First-principles data

formula; space group; theory; mean altermagnetic splitting [eV]; lead of the best altermagnetic order over the best other [meV per magnetic atom]
potassium cobalt oxide (KCoO2); I-42d; r2SCAN+U; 0.012; 62.0